We ran r²SCAN+rVV10 on wurtzite AlN with Mg on 8.33% of the cation sites and Zr on 8.33% of the cation sites ((0001) film at -1% biaxial strain, one quasi-random Al40Mg4Zr4N48 cell, lowest unconstrained path found for polarization reversal in 48 formula units) (remark: not checked against measurements) and found that its ferroelectric switching barrier is 83.7 meV per formula unit. When polar orthorhombic (Pca21) ZrO2 with Ge on 6.25% of the cation sites and Sn on 6.25% of the cation sites (stress-free, one quasi-random Zr28Ge2Sn2O64 cell, uniform polarization reversal with the polar and spacer layers swapping roles) is calculated with r²SCAN+rVV10 (remark: not checked against measurements), the ferroelectric switching barrier is 8.1 meV per formula unit, the energy of the switched state relative to the initial state, with the dopant sites unchanged is -5.6 meV per formula unit and the spontaneous polarization P_s (half the switched charge along c) is 37.1 μC cm⁻². When Y-doped wurtzite AlN with Y on 33.3% of cation sites ((0001) film, +1% biaxial strain, Al₃₂Y₁₆N₄₈ SQS cell, homogeneous polarization switching via the h-BN-like structure) is calculated with r²SCAN+rVV10 (remark: not checked against measurements), the ferroelectric switching barrier is 282.2 meV per formula unit and the energy of the switched state relative to the initial state, with the dopant sites unchanged is 0.8 meV per formula unit. When polar orthorhombic (Pca21) ZrO2 with Er on 6.25% of the cation sites and compensating vacancies on 1.56% of the O sites ((001) film at -2% biaxial strain, one quasi-random Zr30Er2O63 cell, lowest unconstrained path found for polarization reversal in 32 formula units) is calculated with HSE06 on r²SCAN+rVV10 geometries (remark: not checked against measurements), the ferroelectric switching barrier is 24.6 meV per formula unit. We ran DFT (r2SCAN) on polar orthorhombic (Pca21) HfO₂ with Y on 12.5% of the cation sites and compensating vacancies on 3.12% of the O sites ((111)-oriented film at 0% epitaxial strain, biaxial, one Hf₂₈Y₄O₆₂ special quasirandom structure, uniform switching through the Pbcm phase, oxygen ions passing through the cation planes) (remark: not checked against measurements) and found that its ferroelectric switching barrier is 192.7 meV per formula unit, its energy of the switched state relative to the initial state, with the dopant sites unchanged is 22.4 meV per formula unit and its spontaneous polarization P_s (half the switched charge along c) is 70.5 μC cm⁻². When polar orthorhombic (Pca21) HfO₂ with In on 6.25% of the cation sites and compensating vacancies on 1.56% of the O sites ((111)-oriented film at 0% epitaxial strain, biaxial, one Hf₃₀In₂O₆₃ special quasirandom structure, uniform switching through the t-phase) is calculated with DFT (LDA) (remark: not checked against measurements), the ferroelectric switching barrier is 59.0 meV per formula unit, the energy of the switched state relative to the initial state, with the dopant sites unchanged is -1.0 meV per formula unit and the spontaneous polarization P_s (half the switched charge along c) is 52.7 μC cm⁻². When Sc,P-codoped polar orthorhombic Hf₀.₅Zr₀.₅O₂ (Pca2₁) with 3.12% Sc and 3.12% P on the cation sites (stress-free, single Hf₁₅Zr₁₅ScPO₆₄ special quasirandom structure, collective polarization reversal through the Pbcm intermediate with oxygen crossing the cation planes) is calculated with DFT (LDA) (remark: not checked against measurements), the ferroelectric switching barrier is 150.2 meV per formula unit, the energy of the switched state relative to the initial state, with the dopant sites unchanged is 2.4 meV per formula unit and the spontaneous polarization P_s (half the switched charge along c) is 73.5 μC cm⁻². When polar orthorhombic (Pca21) Hf₀.₅Zr₀.₅O₂ with Ba on 3.12% of the cation sites and compensating vacancies on 1.56% of the O sites ((111)-oriented film at 0% epitaxial strain, biaxial, one Zr₁₆Hf₁₅BaO₆₃ special quasirandom structure, uniform switching in which polar layers become spacers and vice versa) is calculated with DFT-PBEsol (remark: not checked against measurements), the ferroelectric switching barrier is 62.6 meV per formula unit, the energy of the switched state relative to the initial state, with the dopant sites unchanged is 26.9 meV per formula unit and the spontaneous polarization P_s (half the switched charge along c) is 49.6 μC cm⁻². When polar orthorhombic (Pca21) ZrO₂ with Ca on 6.25% of the cation sites and compensating vacancies on 3.12% of the O sites ((111)-oriented film at 0% epitaxial strain, biaxial, one Zr₃₀Ca₂O₆₂ special quasirandom structure, uniform switching through the Pbcm phase, oxygen ions passing through the cation planes) is calculated with HSE06 on r²SCAN+rVV10 geometries (remark: not checked against measurements; the polar phase is strongly distorted), the ferroelectric switching barrier is 179.1 meV per formula unit. When polar Pca2₁ Hf₀.₅Zr₀.₅O₂ with cation-site Y and anion-site F fractions of 12.5% and 6.25% respectively (fully relaxed at zero stress, one Hf₁₄Zr₁₄Y₄O₆₀F₄ special quasirandom structure, uniform switching path that exchanges the polar and spacer layers) is calculated with DFT (LDA) (remark: not checked against measurements), the ferroelectric switching barrier is 73.8 meV per formula unit, the energy of the switched state relative to the initial state, with the dopant sites unchanged is 63.6 meV per formula unit and the spontaneous polarization P_s (half the switched charge along c) is 50.1 μC cm⁻². We ran HSE06 on r²SCAN+rVV10 geometries on Sr,Ta-codoped polar orthorhombic ZrO₂ (Pca2₁) with 3.12% Sr and 6.25% Ta on the cation sites (fully relaxed at zero stress, one Zr₂₉Ta₂SrO₆₄ special quasirandom structure, uniform switching path that exchanges the polar and spacer layers) (remark: not checked against measurements) and found that its ferroelectric switching barrier is 36.2 meV per formula unit. When polar orthorhombic (Pca21) HfO2 with Sn on 6.25% of the cation sites ((001) film at 0% biaxial strain, one quasi-random Hf30Sn2O64 cell, uniform polarization reversal through the tetragonal structure) is calculated with HSE06 on r²SCAN+rVV10 geometries (remark: not checked against measurements), the ferroelectric switching barrier is 75.7 meV per formula unit. We ran r²SCAN+rVV10 on polar orthorhombic (Pca21) ZrO2 ((101) film at +3% biaxial strain, lowest unconstrained path found for polarization reversal in 32 formula units) (remark: not checked against measurements) and found that its ferroelectric switching barrier is 7.2 meV per formula unit. When Zn/W co-substituted wurtzite GaN with cation-site fractions of 25% Zn and 8.33% W (no applied stress, one quasirandom Ga₃₂Zn₁₂W₄N₄₈ supercell, single-domain homogeneous reversal by way of the h-BN-type structure) is calculated with r²SCAN+rVV10 (remark: not checked against measurements; an electronic state is unsure; a structure has almost no gap, so the k-mesh may be too coarse), the ferroelectric switching barrier is 339.4 meV per formula unit and the energy of the switched state relative to the initial state, with the dopant sites unchanged is 15.0 meV per formula unit. When Sr/Hf co-substituted wurtzite GaN with cation-site fractions of 4.17% Sr and 4.17% Hf (no applied stress, one quasirandom Ga₄₄Sr₂Hf₂N₄₈ supercell, single-domain homogeneous reversal by way of the h-BN-type structure) is calculated with DFT-PBEsol (remark: not checked against measurements), the ferroelectric switching barrier is 405.2 meV per formula unit, the energy of the switched state relative to the initial state, with the dopant sites unchanged is 6.0 meV per formula unit and the spontaneous polarization P_s (half the switched charge along c) is 128.6 μC cm⁻². When Sr/Si co-substituted wurtzite AlN with cation-site fractions of 12.5% Sr and 12.5% Si (no applied stress, one quasirandom Al₃₆Sr₆Si₆N₄₈ supercell, single-domain homogeneous reversal by way of the h-BN-type structure) is calculated with DFT-PBEsol (remark: not checked against measurements), the ferroelectric switching barrier is 295.8 meV per formula unit, the energy of the switched state relative to the initial state, with the dopant sites unchanged is -11.1 meV per formula unit and the spontaneous polarization P_s (half the switched charge along c) is 127.4 μC cm⁻². When Ca/Sn co-substituted wurtzite GaN with cation-site fractions of 16.7% Ca and 16.7% Sn (zero stress, single Ga₃₂Ca₈Sn₈N₄₈ SQS, lowest-energy unconstrained switching path found, 48 f.u. reversed) is calculated with HSE06 on r²SCAN+rVV10 geometries (remark: not checked against measurements), the ferroelectric switching barrier is 75.6 meV per formula unit. We ran DFT (LDA) on polar orthorhombic (Pca21) Hf₀.₅Zr₀.₅O₂ with Zn on 3.12% of the cation sites and compensating vacancies on 1.56% of the O sites ((001)-oriented film at 0% epitaxial strain, biaxial, one Zr₁₆Hf₁₅ZnO₆₃ special quasirandom structure, uniform switching in which polar layers become spacers and vice versa) (remark: not checked against measurements) and found that its ferroelectric switching barrier is 51.1 meV per formula unit, its energy of the switched state relative to the initial state, with the dopant sites unchanged is 19.4 meV per formula unit and its spontaneous polarization P_s (half the switched charge along c) is 52.8 μC cm⁻². We ran DFT-PBEsol on polar orthorhombic (Pca21) HfO₂ with La on 6.25% of the cation sites and compensating vacancies on 1.56% of the O sites ((111)-oriented film at 0% epitaxial strain, biaxial, one Hf₃₀La₂O₆₃ special quasirandom structure, uniform switching through the t-phase) (remark: not checked against measurements; the tetragonal structure is distorted) and found that its ferroelectric switching barrier is 64.7 meV per formula unit, its energy of the switched state relative to the initial state, with the dopant sites unchanged is 41.8 meV per formula unit and its spontaneous polarization P_s (half the switched charge along c) is 48.1 μC cm⁻². We ran r²SCAN+rVV10 on Y-doped wurtzite AlN with Y on 8.33% of cation sites ((0001) film, -3% biaxial strain, Al₄₄Y₄N₄₈ SQS cell, homogeneous polarization switching via the h-BN-like structure) (remark: not checked against measurements; the band's highest image may be no saddle) and found that its ferroelectric switching barrier is 630.4 meV per formula unit. When La,Ta-codoped polar orthorhombic HfO₂ (Pca2₁) with 6.25% La and 6.25% Ta on the cation sites ((001)-oriented film at -2% epitaxial strain, biaxial, one Hf₂₈La₂Ta₂O₆₄ special quasirandom structure, uniform switching through the t-phase) is calculated with r²SCAN+rVV10 (remark: not checked against measurements), the ferroelectric switching barrier is 66.3 meV per formula unit, the energy of the switched state relative to the initial state, with the dopant sites unchanged is -6.9 meV per formula unit and the spontaneous polarization P_s (half the switched charge along c) is 57.6 μC cm⁻². We ran DFT-PBEsol on polar orthorhombic (Pca21) ZrO2 with V on 3.12% of the cation sites and N on 1.56% of the anion sites (stress-free, one quasi-random Zr31VO63N cell, uniform polarization reversal with the polar and spacer layers swapping roles) (remark: not checked against measurements) and found that its ferroelectric switching barrier is 35.8 meV per formula unit, its energy of the switched state relative to the initial state, with the dopant sites unchanged is 7.1 meV per formula unit and its spontaneous polarization P_s (half the switched charge along c) is 51.1 μC cm⁻². When polar orthorhombic (Pca21) Hf₀.₇₅Zr₀.₂₅O₂ with Y on 12.5% of the cation sites and compensating vacancies on 3.12% of the O sites (stress-free, one Hf₂₁Zr₇Y₄O₆₂ SQS, homogeneous ferroelectric reversal along the tetragonal-mediated path) is calculated with DFT (r2SCAN) (remark: not checked against measurements), the ferroelectric switching barrier is 37.3 meV per formula unit, the energy of the switched state relative to the initial state, with the dopant sites unchanged is 32.8 meV per formula unit and the spontaneous polarization P_s (half the switched charge along c) is 36.3 μC cm⁻². We ran HSE06 on r²SCAN+rVV10 geometries on polar orthorhombic (Pca21) ZrO₂ with La on 6.25% of the cation sites and compensating vacancies on 1.56% of the O sites ((001)-oriented film at +2% epitaxial strain, biaxial, one Zr₃₀La₂O₆₃ special quasirandom structure, uniform switching through the Pbcm phase, oxygen ions passing through the cation planes) (remark: not checked against measurements) and found that its ferroelectric switching barrier is 172.4 meV per formula unit. When wurtzite AlN with Sr on 12.5% of the cation sites and Ti on 12.5% of the cation sites (stress-free, one quasi-random Al36Sr6Ti6N48 cell, uniform polarization reversal through the layered hexagonal structure) is calculated with HSE06 on r²SCAN+rVV10 geometries (remark: not checked against measurements), the ferroelectric switching barrier is 212.4 meV per formula unit. When polar orthorhombic (Pca21) ZrO₂ with Tm on 6.25% of the cation sites and compensating vacancies on 1.56% of the O sites (stress-free, one Zr₃₀Tm₂O₆₃ SQS, homogeneous ferroelectric reversal along the tetragonal-mediated path) is calculated with DFT (r2SCAN) (remark: not checked against measurements), the ferroelectric switching barrier is 30.1 meV per formula unit, the energy of the switched state relative to the initial state, with the dopant sites unchanged is 11.0 meV per formula unit and the spontaneous polarization P_s (half the switched charge along c) is 46.7 μC cm⁻². When polar orthorhombic (Pca21) Hf₀.₅Zr₀.₅O₂ with Lu on 6.25% of the cation sites and compensating vacancies on 1.56% of the O sites ((001)-oriented film at 0% epitaxial strain, biaxial, one Hf₁₅Zr₁₅Lu₂O₆₃ special quasirandom structure, uniform switching in which polar layers become spacers and vice versa) is calculated with r²SCAN+rVV10 (remark: not checked against measurements), the ferroelectric switching barrier is 51.7 meV per formula unit, the energy of the switched state relative to the initial state, with the dopant sites unchanged is 14.4 meV per formula unit and the spontaneous polarization P_s (half the switched charge along c) is 49.3 μC cm⁻². We ran r²SCAN+rVV10 on Ge-substituted wurtzite ZnO (cation-site fraction 4.17%) with compensating cation vacancies (cation-site fraction 4.17%) (no applied stress, one quasirandom Zn₄₄Ge₂O₄₈ supercell, single-domain homogeneous reversal by way of the h-BN-type structure) (remark: not checked against measurements) and found that its ferroelectric switching barrier is 79.1 meV per formula unit, its energy of the switched state relative to the initial state, with the dopant sites unchanged is 0.0 meV per formula unit and its spontaneous polarization P_s (half the switched charge along c) is 84.7 μC cm⁻². We ran HSE06 on r²SCAN+rVV10 geometries on Ge,Ce-codoped polar orthorhombic Hf₀.₅Zr₀.₅O₂ (Pca2₁) with 6.25% Ge and 6.25% Ce on the cation sites (stress-free, single Hf₁₄Zr₁₄Ge₂Ce₂O₆₄ special quasirandom structure, collective polarization reversal through the Pbcm intermediate with oxygen crossing the cation planes) (remark: not checked against measurements) and found that its ferroelectric switching barrier is 181.5 meV per formula unit. When polar orthorhombic (Pca21) ZrO₂ with Sn on 6.25% of the cation sites ((111) film, equibiaxial strain 0%, one SQS realization (Zr₃₀Sn₂O₆₄), lowest unconstrained path found for polarization switching in 32 f.u.) is calculated with DFT (r2SCAN) (remark: not checked against measurements), the ferroelectric switching barrier is 33.4 meV per formula unit. When polar orthorhombic (Pca21) Hf₀.₅Zr₀.₅O₂ with Mg on 6.25% of the cation sites and compensating vacancies on 3.12% of the O sites ((111)-oriented film at 0% epitaxial strain, biaxial, one Hf₁₅Zr₁₅Mg₂O₆₂ special quasirandom structure, uniform switching through the t-phase) is calculated with DFT-PBEsol (remark: not checked against measurements; the tetragonal structure is distorted), the ferroelectric switching barrier is 31.7 meV per formula unit, the energy of the switched state relative to the initial state, with the dopant sites unchanged is 5.1 meV per formula unit and the spontaneous polarization P_s (half the switched charge along c) is 46.3 μC cm⁻². We ran r²SCAN+rVV10 on polar orthorhombic (Pca21) Hf0.75Zr0.25O2 with Sc on 6.25% of the cation sites and compensating vacancies on 1.56% of the O sites (stress-free, one quasi-random Hf23Zr7Sc2O63 cell, uniform polarization reversal through the tetragonal structure) (remark: not checked against measurements) and found that its ferroelectric switching barrier is 56.3 meV per formula unit, its energy of the switched state relative to the initial state, with the dopant sites unchanged is 6.0 meV per formula unit and its spontaneous polarization P_s (half the switched charge along c) is 50.3 μC cm⁻².